Simulation summary

With DFT-PBEsol, we obtain for the (11-20) surface of FrK2H3 in P-3m1 (6.2 Å film) a specific surface energy of 0.26 J m-2.
With DFT (r2SCAN), we obtain for the (100) surface of LaRh2P2 in P4/nmm (12.5 Å film) a specific surface energy of 1.01 J m-2.
With DFT (r2SCAN), we obtain for the (100) PdSi2Zr2 surface in Immm (d_slab = 5.7 Å) a specific surface energy of 2.20 J m-2.
Calculations on the (11-20) Al2Sc surface in P6/mmm (d_slab = 8.9 Å) with mBEEF (remark: doubtful: it includes the strain energy of another functional's geometry) yield a specific surface energy of 1.28 J m-2.
Calculations on the (110) surface of Sc3Rh2Ag in P4/mmm (4.5 Å film) with PET-OMat-S (machine-learned potential) yield a specific surface energy of 1.20 J m-2.
Calculations on the (010) surface of Hf2TiMoN2 in Amm2 (3.7 Å film) with TM (remark: doubtful: it includes the strain energy of another functional's geometry) yield a specific surface energy of 2.97 J m-2.
Calculations on the (110) Mg2SrY surface in P4/mmm (d_slab = 13.9 Å) with DFT (r2SCAN) yield a specific surface energy of 0.75 J m-2.
With DFT-PBEsol, we obtain for the (001) surface of MgScNi in Cmcm (5.7 Å film) a specific surface energy of 1.38 J m-2.
With hybrid DFT (HSE06), we obtain for the (100) Ge2Ni2Zr surface in P4/nmm (d_slab = 3.8 Å) (remark: doubtful: it includes the strain energy of another functional's geometry) a specific surface energy of 1.51 J m-2.
With PET-OMAD-S (machine-learned potential), we obtain for the (10-10) surface of Mg2Ga in P-62m (13.4 Å film) a specific surface energy of 0.76 J m-2.
With hybrid DFT (HSE06), we obtain for the (110) surface of Sc2NiAg in P4/mmm (9.0 Å film) (remark: doubtful: it includes the strain energy of another functional's geometry) a specific surface energy of 1.21 J m-2.
With MACE-MPA-0 (machine-learned potential), we obtain for the (010) CFe2Si2Tb2 surface in C2/m (d_slab = 7.8 Å) a specific surface energy of 1.85 J m-2.
Calculations on the (100) BaBiFS2 surface in P4/nmm (d_slab = 8.4 Å) with DFT (LDA) (remark: doubtful: it includes the strain energy of another functional's geometry) yield a specific surface energy of 0.48 J m-2.
With MACE-MPA-0 (machine-learned potential), we obtain for the (11-20) CoFeMn2 surface in R3m (d_slab = 3.6 Å) a specific surface energy of 2.48 J m-2.
Calculations on the (110) CrMo2W surface in P4mm (d_slab = 6.5 Å) with hybrid DFT (HSE06) (remark: doubtful: it includes the strain energy of another functional's geometry) yield a specific surface energy of 3.51 J m-2.
With SevenNet-0 (machine-learned potential), we obtain for the (110) InSr4Zn surface in P4/mmm (d_slab = 5.6 Å) a specific surface energy of 0.24 J m-2.